Calculated properties

crystal, space group, theory, result
RbPt2Te3, R-3m, r²SCAN + SOC, valence-band spin splitting Δv 0.00 meV; coefficient α of the SOC-induced valence-band spin splitting 0.00 eV Å; spin splitting of the conduction band 0.00 meV; spin-splitting parameter α of the conduction band 0.00 eV Å
cristobalite-type boron arsenate, -, r²SCAN + SOC, valence-band spin splitting Δv 0.00 meV; spin splitting of the conduction band 0.00 meV
TlH2PO4, P-1, r²SCAN + SOC, valence-band spin splitting Δv 0.00 meV; coefficient α of the SOC-induced valence-band spin splitting 0.00 eV Å; spin splitting of the conduction band 0.00 meV; spin-splitting parameter α of the conduction band 0.00 eV Å
C₁₇H₁₃N₃OS, "P2₁/m, no. 11", r²SCAN + SOC, valence-band spin splitting Δv 0.00 meV; coefficient α of the SOC-induced valence-band spin splitting 0.00 eV Å; spin splitting of the conduction band 0.00 meV; spin-splitting parameter α of the conduction band 0.00 eV Å